When Zr4Rh4In3Ga [Imm2] is calculated with r2SCAN meta-GGA, the calculated band gap is 0.0 eV.
When a (001)-oriented orthorhombic VW₂Si₆ surface [C222, #21] (12.9 Å thick film) is calculated with HISS, the calculated band gap is 0.0 eV.
We ran HSE06 hybrid DFT on the (110) surface of ZrSnO4 [C2/c] (9.2 Å film) and found that its calculated band gap is 4.4 eV.
We ran PBEsol+DMFT on the (001) surface of YNi4P2 [P42/mnm] (5.3 Å film) and found that its calculated band gap is 0.0 eV.
We ran HSE06 hybrid DFT on a (110)-oriented monoclinic Au₅Zn₂Ga₂ surface [C2/m, #12] (7.8 Å thick film) and found that its calculated band gap is 0.0 eV.
We ran HSE06 hybrid DFT on the (100) surface of In8Sn3 [C2/m] (15.3 Å film) and found that its calculated band gap is 0.0 eV.
When a (100)-oriented orthorhombic GaAlAsSb surface [Pmm2, #25] (6.3 Å thick film) is calculated with HISS, the calculated band gap is 0.6 eV.
When monoclinic NaP₃O₈ [C2/m, #12] is calculated with HSE06 hybrid DFT, the calculated band gap is 6.8 eV.
We ran r²SCAN+D3(BJ) on a sheet of Hf4ZrSe10 [C2/m] (2 layers) and found that its calculated band gap is 0.9 eV.
We ran DFT (PBEsol) on Sr2AgPdNi7Au [P-6m2] and found that its calculated band gap is 0.0 eV.
We ran HISS+SOC on tetragonal Cd₂SPo [I4̄2d, #122] and found that its calculated band gap is 0.6 eV.
When a (100)-oriented tetragonal Li₂SrSnSe₄ surface [I4̄2m, #121] (10.5 Å thick film) is calculated with r²SCAN+SOC, the calculated band gap is 2.3 eV.